When IrAsSe [P2_13] is calculated with PET-OMat-S (machine-learned potential), the mean atomic volume is 18.2 Å^3/atom.

We ran PET-MAD-S 1.6 (machine-learned potential) on AlGa2AuBa [I-4m2] and found that its G_Hill is 30.00 GPa, its Young's modulus (Voigt–Reuss–Hill average) is 76.86 GPa, its second-order elastic constant C11 is 106.2 GPa, its second-order elastic constant C12 is 19.73 GPa, its second-order elastic constant C13 is 45.67 GPa and its second-order elastic constant C33 is 93.25 GPa.